Ag1 Na3 Te1 (#176) was studied in r2SCAN meta-GGA (remark: without LO-TO splitting), where its highest zone-center phonon frequency equals 264 cm⁻¹.
ordered AlP₀.₂₅As₀.₂₅Sb₀.₅ (#160) (+2.4% shear strain between [1-100] and [11-20]) was studied in SOGGA11, where its calculated band gap equals 0.00 eV.